C2ErMo (space group Pnma, no. 62)
functional: r2SCAN
remark: metallic, and in good metals electrons carry most of the heat
ratio of bulk to shear moduli (K/G): 1.81
speed of sound (longitudinal): 6.28 km s⁻¹
shear-wave speed cs: 3.54 km s⁻¹
vm: 3.94 km s⁻¹
θD: 503 K
minimum lattice thermal conductivity: 1.4 W/m-K